DFT results

[rev-vdW-DF2] CH3C(O)2CHC(CH3)O* + O* -> CH3C(O)2CHC(CH2)O* + OH* on Ru (10-11) (remark: the barrier may be too low, as DFT didn't follow the whole path): C-H bond length in the transition state (breaking bond) = 1.55 Å, dTS(H-O), forming bond = 1.11 Å, absolute value of the transition-state imaginary frequency, frozen slab = 424 cm^-1, total net Bader charge of the adsorbed species in the TS geometry = -2.17 e, ZPE difference between transition state and initial state = -0.11 eV